First-principles data

crystal  symmetry  case  functional  remark  result
indium gallium zinc oxide (ZnInGaO4)  R3m  XPS Zn 2p signal, reference: zinc, in space group 194  r2SCAN meta-GGA  -  binding energy with respect to the top of the valence band 1019.46 eV; BE shift -2.34 eV; initial-state contribution to the core-level shift -4.50 eV; final-state contribution to the core-level shift 2.16 eV
Ag1 Bi2 O6 Rh1  R3  -  r2SCAN meta-GGA  -  F_vib including zero-point energy at 50 K 51 meV per atom; F_vib including zero-point energy at 100 K 48 meV per atom; F_vib including zero-point energy at 200 K 34 meV per atom; F_vib including zero-point energy at 298 K 11 meV per atom; F_vib including zero-point energy at 600 K -98 meV per atom; F_vib including zero-point energy at 1000 K -300 meV per atom
Hg3 Mg1 Se4  I-42m  -  HSE06 + spin-orbit coupling  -  ratio of a-axis electrical conductivity to relaxation time at 600 K without doping 0.0051 ×10¹⁸ per Ω m s; ratio of a-axis electrical conductivity to relaxation time at 900 K without doping 0.085 ×10¹⁸ per Ω m s; undoped conductivity σ along lattice vector c divided by scattering time τ at 600 K 0.0048 ×10¹⁸ per Ω m s; undoped conductivity σ along lattice vector c divided by scattering time τ at 900 K 0.081 ×10¹⁸ per Ω m s
barium chlorate (Ba(ClO3)2)  Fdd2  -  r2SCAN meta-GGA  -  F_vib including zero-point energy at 50 K 72 meV per atom; F_vib including zero-point energy at 100 K 69 meV per atom; F_vib including zero-point energy at 200 K 53 meV per atom; F_vib including zero-point energy at 298 K 29 meV per atom; F_vib including zero-point energy at 600 K -76 meV per atom; F_vib including zero-point energy at 1000 K -270 meV per atom
PtGeSe4  C2/m  -  r²SCAN+rVV10  -  square root of the per-axis mean-square displacement (MSD) of Pt at 0 K 0.028 Å; square root of the per-axis mean-square displacement (MSD) of Ge at 0 K 0.041 Å; square root of the per-axis mean-square displacement (MSD) of Se at 0 K 0.040 Å
Bi1 Na3 O3  I-43m  p-type transport  r²SCAN + spin-orbit coupling  The holes are so heavy that they may hop rather than move in bands, which the calculation assumes  S at carrier concentration 1e+18 cm⁻³ and T = 300 K 818 μV K⁻¹; S at carrier concentration 1e+19 cm⁻³ and T = 300 K 620 μV K⁻¹; S at carrier concentration 1e+20 cm⁻³ and T = 300 K 421 μV K⁻¹; S at carrier concentration 1e+21 cm⁻³ and T = 300 K 221 μV K⁻¹
Sc2SeS2  Immm  -  r2SCAN meta-GGA  -  ⟨ħω_LO⟩ 43 meV
C2 Ho1 Ni1  Amm2  -  r2SCAN meta-GGA  -  average linear TEC at T = 1000 K 9.4 ppm/°C; average linear TEC at T = 1300 K 9.5 ppm/°C